DFT results

wurtzite ZnO co-doped with Na (25% of cation sites) and Al (25% of cation sites), σ = 0, single SQS configuration, Zn24Na12Al12O48 | PBEsol (remark: not checked against measurements) | ε⊥(0) relative to c at fixed strain 9.13 | static dielectric tensor component ε33 at fixed strain 9.49
wurtzite ZnO doped with 16.7% Co on the cation sites, σ = 0, single SQS configuration, Zn40Co8O48 | HSE06 (remark: not checked against measurements; an electronic state is unsure) | ε⊥(0) relative to c at fixed strain 8.08 | static dielectric tensor component ε33 at fixed strain 8.92
wurtzite GaN with Li on 4.17% of the cation sites and Ta on 4.17% of the cation sites, stress-free, one quasi-random Ga44Li2Ta2N48 cell | r2SCAN+rVV10 (remark: not checked against measurements) | ε⊥(0) relative to c at fixed strain 10.00 | static dielectric tensor component ε33 at fixed strain 11.36
wurtzite Zn0.67Mg0.33O with Sc on 8.33% of the cation sites and compensating vacancies on 4.17% of the cation sites, stress-free, one quasi-random Zn26Mg16Sc4O48 cell | LDA (remark: not checked against measurements) | ε⊥(0) relative to c at fixed strain 7.62 | static dielectric tensor component ε33 at fixed strain 13.19
w-Zn0.67Mg0.33O with 4.17% Ti and 4.17% compensating vacancies on the cation sublattice, σ = 0, single SQS configuration, Zn28Mg16Ti2O48 | LDA (remark: not checked against measurements) | ε⊥(0) relative to c at fixed strain 7.72 | static dielectric tensor component ε33 at fixed strain 14.45
wurtzite GaN co-doped with Li (8.33% of cation sites) and Zr (16.7% of cation sites), σ = 0, single SQS configuration, Ga36Zr8Li4N48 | HSE06 (remark: not checked against measurements) | ε⊥(0) relative to c at fixed strain 10.66 | static dielectric tensor component ε33 at fixed strain 13.06